the surface reaction N(CH₃)₃_ads → CH₃N(CH₂)CH₃_ads + H_ads on single-crystal Mo(110) was studied in r2SCAN+rVV10//rev-vdW-DF2 (remark: the same calculation in rev-vdW-DF2 missed its lab check), where its ETS − EIS, with the adsorbed reactant as initial state equals 0.62 eV and its transition-state energy relative to the gas-phase reactant equals -0.73 eV.

Within RPBE//rev-vdW-DF2, CH₃CH(C)CH₃(a) → CH₃C(C)CH₃(a) + H(a) on CoAl(110)-Al/Co is found to have an ETS − EIS, with the adsorbed reactant as initial state of 0.79 eV.

Within RPBE//rev-vdW-DF2, the reaction Ta(NH2)I3* → Ta(HI)(NH)I2* on N-terminated ε-TaN(10-11) (remark: the barrier may be far too high, as the path may not begin at the reactant's lowest pose; only an estimate, as no saddle converged) is found to have an ETS − EIS, with the adsorbed reactant as initial state of 1.64 eV.

CH₃CH(CH₃)NH₂(a) → CH₃CH(CH₃)NH(a) + H(a) on NiAl(110)-Al/Ni was studied in RPBE//rev-vdW-DF2, where its ETS − EIS, with the adsorbed reactant as initial state equals 1.18 eV and its transition-state energy relative to the gas-phase reactant equals 0.77 eV.

Within r2SCAN+rVV10//rev-vdW-DF2, cleavage of iodine from surface-bound AlH(CH₃)₂I, with AlH(CH₃)₂ and I both staying adsorbed, on θ-CuAl₂(001) terminated by aluminum (remark: the same calculation in rev-vdW-DF2 missed its lab check; the top lies below the separated reactants or products) is found to have an ETS − EIS, with the adsorbed reactant as initial state of -0.11 eV.

Within optB88-vdW//rev-vdW-DF2, the reaction Al(CH3CH(CH2)CH3)2(CH3O)* → Al(CH3CH(CH2)CH3)(CH3O)* + CH3CH(CH2)CH3* on Al-terminated Al3Ta(110) (remark: the same calculation in rev-vdW-DF2 missed its lab check; a bond is so stretched that an adsorbate may be little more than its pieces; the path may not begin at the reactant's pose; the top lies below the separated reactants or products) is found to have an ETS − EIS, with the adsorbed reactant as initial state of 0.14 eV.

the surface reaction BH₂Cl_ads → BHCl_ads + H_ads on single-crystal Ir(111) was studied in r2SCAN+rVV10//rev-vdW-DF2 (remark: the same calculation in rev-vdW-DF2 missed its lab check; only an estimate, as no saddle converged), where its ETS − EIS, with the adsorbed reactant as initial state equals 0.22 eV and its transition-state energy relative to the gas-phase reactant equals -2.21 eV.

Ti(C₂H₄)Cl₃* → TiCl₃* + C₂H₄* on Al-terminated γ-TiAl(110) was studied in rev-vdW-DF2 (remark: this method missed its lab check), where its ETS − EIS, with the adsorbed reactant as initial state equals 0.61 eV.

the reaction CH2NH* → CHNH* + H* on Mo/N-terminated β-Mo2N(001) was studied in RPBE//rev-vdW-DF2, where its ETS − EIS, with the adsorbed reactant as initial state equals 0.42 eV and its transition-state energy relative to the gas-phase reactant equals -1.07 eV.

the dissociation of SiH₂N(C(CH₃)(NCH₃))(CH₃)* into SiHN(C(CH₃)(NCH₃))(CH₃)* and H* on Ru(10-15) was studied in optB88-vdW//rev-vdW-DF2 (remark: the same calculation in rev-vdW-DF2 missed its lab check), where its ETS − EIS, with the adsorbed reactant as initial state equals 0.10 eV.

the reaction Co(NO)* → Co* + NO* on Co/Si-terminated CoSi(100) was studied in rev-vdW-DF2 (remark: this method missed its lab check; an earlier saddle may be higher), where its ETS − EIS, with the adsorbed reactant as initial state equals 0.75 eV.

Within rev-vdW-DF2, the dissociation of cyclo[CH(SiH₃)CHCHCHCH]* into cyclo[CH(SiH₂)CHCHCHCH]* and H* on the Si-terminated (112) surface of tetragonal MoSi₂ (remark: this method missed its lab check) is found to have an ETS − EIS, with the adsorbed reactant as initial state of 1.12 eV and a transition-state energy relative to the gas-phase reactant of -0.59 eV.

Within RPBE//rev-vdW-DF2, CC(CF₃)O* → CF₃CO* + C* on Rh(111) is found to have an ETS − EIS, with the adsorbed reactant as initial state of 0.70 eV.

Within rev-vdW-DF2, the surface reaction CH₃O_ads → CH₃_ads + O_ads on single-crystal Cu(111) (remark: this method missed its lab check) is found to have an ETS − EIS, with the adsorbed reactant as initial state of 1.79 eV.

Within rev-vdW-DF2, the surface reaction CHCHCHCHCHCH_ads → CHCHCHCHCHC_ads + H_ads on single-crystal Co(0001) (remark: this method missed its lab check) is found to have an ETS − EIS, with the adsorbed reactant as initial state of 0.46 eV.

Within rev-vdW-DF2, the reaction Co(CO)2(NO)* → Co(CO)2* + NO* on Co/Si-terminated CoSi2(110) (remark: this method missed its lab check) is found to have an ETS − EIS, with the adsorbed reactant as initial state of 0.49 eV.

Within rev-vdW-DF2, RhH* → Rh* + H* on the Si-terminated (011) facet of RhSi (MnP structure type, axes b < a < c) (remark: this method missed its lab check) is found to have an ETS − EIS, with the adsorbed reactant as initial state of 0.64 eV.

Within r2SCAN+rVV10//rev-vdW-DF2, RuSi(110) (CsCl type, Ru/Si-terminated): cyclo[CH₂CH₂CH₂CH₂CH₂]* → cyclo[CH₂CH₂CH₂CH₂CH]* + H* (remark: the same calculation in rev-vdW-DF2 missed its lab check) is found to have an ETS − EIS, with the adsorbed reactant as initial state of 1.09 eV and a transition-state energy relative to the gas-phase reactant of 0.44 eV.

Within RPBE//rev-vdW-DF2, the reaction TiCl4* → TiCl3* + Cl* on Al-terminated Al3Ti(110) is found to have an ETS − EIS, with the adsorbed reactant as initial state of 0.40 eV and a transition-state energy relative to the gas-phase reactant of -0.67 eV.

Within RPBE//rev-vdW-DF2, SiCl₂F(ads) → SiCl₂(ads) + F(ads) on NiSi(010) (Ni/Si termination, b < a < c) is found to have an ETS − EIS, with the adsorbed reactant as initial state of 0.36 eV.

the dissociation of TiBr₂* into TiBr* and Br* on the Si-terminated TiSi(210) surface (lattice parameters b < c < a) was studied in r2SCAN+rVV10//rev-vdW-DF2 (remark: the same calculation in rev-vdW-DF2 missed its lab check; the saddle has no imaginary mode on a rigid slab; the top lies below the separated reactants or products), where its ETS − EIS, with the adsorbed reactant as initial state equals 0.88 eV.

the reaction cyclo[CH2CH2CH2CH2CH]* → cyclo[CH2CH2CH2CHCH]* + H* on Si-terminated PtSi(011) (axes b < a < c) was studied in rev-vdW-DF2 (remark: this method missed its lab check), where its ETS − EIS, with the adsorbed reactant as initial state equals 1.20 eV.

decomposition of adsorbed CHCO to adsorbed CH and adsorbed CO on the Ni(111) surface was studied in r2SCAN+rVV10//rev-vdW-DF2 (remark: the same calculation in rev-vdW-DF2 missed its lab check), where its ETS − EIS, with the adsorbed reactant as initial state equals 0.49 eV.

dissociation of adsorbed CH₃CH₂CH₂ into CH₃CH₂CH* and H* on Al-terminated RuAl(100) was studied in RPBE//rev-vdW-DF2, where its ETS − EIS, with the adsorbed reactant as initial state equals 2.02 eV.